Computed values

- HfO2 with an O vacancy on a threefold site next to Ti (Δμ(O) = −2.8 eV): r²SCAN (Freysoldt) relaxation energy of the first electron 1.03 eV, optical depth of the first electron 2.87 eV, binding energy 0.436 eV